Simulation summary

According to r2SCAN on HSE06 geometries, Hf on Al's site next to a vacancy of Al in wurtzite AlN (P63mc) (charge -1, spin 1/2, about C1 symmetry, nucleus: N with 4 Al at 1.88 to 1.90 Å, 2.89 Å from the atom with the most spin) (remark: in a test radical the isotropic part was over 25% off the all-electron value) has an isotropic part of the nitrogen-14 hyperfine tensor of 4.76 MHz and an axial part b of the ¹⁴N hyperfine interaction (A∥ = a_iso + 2b) of 2.07 MHz.